Simulation summary

With DFT-PBE, we obtain for Sn3N2P2 in Pm a Sn-site bond distance averaged over the first neighbor shell of 2.323 Å.
Calculations on Sn2CGe in Pmm2 with DFT-PBEsol (remark: doubtful) yield a Sn-site bond distance averaged over the first neighbor shell of 2.640 Å.
Calculations on Ba2Sn2N3F3 in Cm with DFT-PBE yield a Sn-site bond distance averaged over the first neighbor shell of 2.150 Å.
Calculations on ordered SnS0.5Te0.25Se0.25 in Pm with rVV10 yield a Sn-site bond distance averaged over the first neighbor shell of 2.751 Å.